Calculations on TaWN2 (space group Pmm2) (+1% biaxial strain in the (010) plane) with PBEsol (remark: without LO-TO splitting) yield a maximum zone-center phonon frequency (no LO-TO splitting) of 586 cm-1.